Simulation summary

TiB (Pnma), Se substituting for B, 1 in 16; GGA-PBEsol; density of states within about 0.4 eV of the Fermi level 0.495 states/eV per atom
YAgS2 (P2/m), (100) surface, 19.4 Å film; HSE; electron affinity 2.47 eV
Li6NCl3 (P-3m1), (11-20) surface, 5.4 Å film; PET-OMat-S (machine-learned potential); surface energy 0.38 J/m²
HfFe<sub>4</sub>Pd (F-43m), neutral antisite hafnium on the palladium sublattice (Hf<sub>Pd</sub>), relative to the pure elements, supercell of 24 atoms; GGA-PBEsol; formation energy -1.03 eV
HfV8Mo3 (P3m1), Mn substituting for V (site 4 of 4), 1 in 24; r²SCAN; substitution energy 0.03 eV
ScAgTe<sub>2</sub>(001) surface (P-42<sub>1</sub>m), thickness t = 18.2 Å; r²SCAN; electron affinity 4.26 eV
PbC<sub>2</sub>N<sub>2</sub>S<sub>2</sub> (C2/c), neutral nitrogen-site vacancy (V<sub>N</sub>), periodic cell with 28 atoms; revTPSS; net spin moment of the cell 1 μB; largest spin moment on one atom 0.184 μB
Y<sub>3</sub>RhPd<sub>2</sub>InSn<sub>2</sub> (Cm), neutral native palladium interstitial (Pd<sub>i</sub>), relative to the pure elements, supercell of 27 atoms; r2SCAN+rVV10; formation energy 1.48 eV
C15 LaFe2 (Fd-3m), neutral La-on-Fe antisite, 24-atom cell; r²SCAN; mean outward shift of the defect site's first shell of neighbours 0.198 Å; largest shift of a host atom 0.238 Å
CdAt2 (R-3m), sheet, 4 layers; r2SCAN+D3(BJ) (remark: doubtful); electron effective mass 0.37 electron masses
Hf<sub>2</sub>ZrRhAu<sub>2</sub>Al<sub>3</sub> (Amm2), titanium incorporated on the zirconium sublattice (Ti<sub>Zr</sub>), 1 of 4 replaced; GGA-PBEsol; density of states within about 0.4 eV of the Fermi level 0.557 states/eV per atom
TiCu<sub>2</sub>Ge (P4/mmm); r²SCAN; density of states within about 0.4 eV of the Fermi level 0.547 states/eV per atom
Sn<sub>5</sub>Ge<sub>4</sub>Si (Cm), antimony incorporated on the tin sublattice (Sb<sub>Sn</sub>) (site 5 of 5), 6.67% Sb doping; GGA-PBEsol; density of states within about 0.4 eV of the Fermi level 0.198 states/eV per atom
CaNi<sub>5</sub>Al<sub>7</sub> (Imm2), neutral nickel-site vacancy (V<sub>Ni</sub>) (next to 6 Al and 4 Ni), relative to the pure elements, supercell of 26 atoms; HSE (remark: doubtful: it includes the strain energy of another functional's geometry); formation energy 2.05 eV
MgMnSi (P4/nmm); GGA-PBEsol; density of states within about 0.2 eV of the Fermi level 0.530 states/eV per atom; spin polarisation near the Fermi level -8.61 %; shear modulus (Hill average) 54.02 GPa; Young's modulus (Hill average) 137.4 GPa; elastic constant C11 159.3 GPa; elastic constant C12 93.33 GPa
Mg8Ru3RhIr2Au2 (Pm); r²SCAN; density 9.390 g/cm³; mean distance to the nearest neighbour 2.663 Å; lattice constant a 7.659 Å; lattice constant b 4.415 Å; lattice constant c 7.661 Å; β of the conventional cell 109.7 °